Calculated properties

* cyclo[CH(SiH2)CHCHCHCH](ads) → cyclo[CH(SiH)CHCHCHCH](ads) + H(ads) over Si-terminated CoSi2 (111): rev-vdW-DF2 dTS(Si-H), breaking bond 1.96 Å, ν_imag of the transition state (magnitude, slab frozen) 146 cm^-1, Q_ads^TS (Bader, net) -0.22 e, change in forward activation energy on including zero-point energy -0.03 eV
* SiHCl2* dissociation to SiCl2* and H* on Mo/Si-terminated t-MoSi2(110): rev-vdW-DF2 dTS(Si-H), breaking bond 2.56 Å, ν_imag of the transition state (magnitude, slab frozen) 204 cm^-1, Q_ads^TS (Bader, net) -0.54 e, change in forward activation energy on including zero-point energy -0.07 eV
* cleavage of adsorbed SiHF into adsorbed SiF and one H adatom on the Si-terminated (021) face of TiSi2 in the C49 structure (lattice constants ordered a < c < b): rev-vdW-DF2 dTS(Si-H), breaking bond 2.19 Å, ν_imag of the transition state (magnitude, slab frozen) 642 cm^-1, Q_ads^TS (Bader, net) -0.51 e, change in forward activation energy on including zero-point energy -0.09 eV
* fragmentation of surface-bound SiH into adsorbed H and Si atoms on the Ni-terminated (100) facet of δ-Ni2Si (Miller indices for b < a < c): rev-vdW-DF2 dTS(Si-H), breaking bond 1.91 Å, ν_imag of the transition state (magnitude, slab frozen) 366 cm^-1, Q_ads^TS (Bader, net) 0.32 e, change in forward activation energy on including zero-point energy -0.07 eV
* reaction cyclo[CH(SiH2)CHCHCHCH]* → cyclo[CH(SiH)CHCHCHCH]* + H* on Si-terminated ZrSi2(021) (axes c < a < b): rev-vdW-DF2 dTS(Si-H), breaking bond 2.22 Å, ν_imag of the transition state (magnitude, slab frozen) 226 cm^-1, Q_ads^TS (Bader, net) -1.22 e, change in forward activation energy on including zero-point energy -0.10 eV
* elementary step SiHI* → SiI* + H* at the Ni/Si-terminated (111) surface of NiSi: rev-vdW-DF2 (remark: the saddle has no imaginary mode on a rigid slab) dTS(Si-H), breaking bond 1.67 Å, Q_ads^TS (Bader, net) -0.20 e, change in forward activation energy on including zero-point energy -0.06 eV
* the reaction SiHCl* → SiCl* + H* on Si-terminated TaSi2(10-12): rev-vdW-DF2 dTS(Si-H), breaking bond 1.98 Å, ν_imag of the transition state (magnitude, slab frozen) 334 cm^-1, Q_ads^TS (Bader, net) -0.52 e, change in forward activation energy on including zero-point energy -0.04 eV
* dissociation of adsorbed SiH2Cl2 into adsorbed SiHCl2 and H on Mo(110): rev-vdW-DF2 (remark: it probably has a faster way to split; further bonds break past the saddle) dTS(Si-H), breaking bond 1.92 Å, ν_imag of the transition state (magnitude, slab frozen) 365 cm^-1, Q_ads^TS (Bader, net) -0.86 e, change in forward activation energy on including zero-point energy -0.04 eV
* surface step SiH3Cl(ads) → SiH2Cl(ads) + H(ads) on CsCl-structured RuSi(110) with mixed Ru/Si termination: rev-vdW-DF2 (remark: it probably has a faster way to split) dTS(Si-H), breaking bond 3.26 Å, ν_imag of the transition state (magnitude, slab frozen) 480 cm^-1, Q_ads^TS (Bader, net) -0.06 e, change in forward activation energy on including zero-point energy -0.07 eV
* SiHF2* → SiF2* + H* step on the Si-terminated RhSi(011) slab (MnP prototype, axes b < a < c): rev-vdW-DF2 dTS(Si-H), breaking bond 2.40 Å, ν_imag of the transition state (magnitude, slab frozen) 338 cm^-1, Q_ads^TS (Bader, net) 0.29 e, change in forward activation energy on including zero-point energy -0.07 eV
* SiH2Br2_ads → SiHBr2_ads + H_ads on silicon-terminated Mo3Si(110): rev-vdW-DF2 (remark: it probably has a faster way to split) dTS(Si-H), breaking bond 2.24 Å, ν_imag of the transition state (magnitude, slab frozen) 504 cm^-1, Q_ads^TS (Bader, net) -0.60 e, change in forward activation energy on including zero-point energy -0.06 eV